1. CrPd₃Au (C2/c, monoclinic), (110) face, 8.6 Å film: PBEsol (remark: not the ground state) magnetic moment per atom 0.70 μB per atom
2. RuIrCo₃, (010)-oriented slab, about 7 Å thick (on the ordered crystal's own axes): PBEsol magnetic moment per atom 0.70 μB per atom